DFT results

At the PBEsol on HSE06 geometries level, the (H_i–H_i) defect complex in boron nitride (BN) (space group F-43m) (charge +1, spin 1/2, about C3v symmetry, nucleus: B with 2 H at 1.31 to 1.42 Å and 3 N at 1.50 to 1.51 Å, 1.31 Å from the atom with the most spin) (remark: this charge is never the stable one) shows an isotropic component of the boron-11 hyperfine interaction of 34.0 MHz, a b(¹¹B) (A∥ = a + 2b) of 24.7 MHz, a CQ(¹¹B) of 1.54 MHz and a N↑ − N↓ in the atom's Voronoi cell of 0.139 electrons.